According to r2SCAN, CaLaIn2 (I4/mmm) has a real dielectric function ε1(633 nm) of -3.9 and an optical dielectric constant (imaginary part, 633 nm) of 19.